rVV10 run on rhombohedral FeCoO3 (R3c, No. 161) finished: largest spin moment on one atom = 1.153 μB
TM run on rhombohedral SbCrF6 (R-3, No. 148) finished: largest spin moment on one atom = 2.798 μB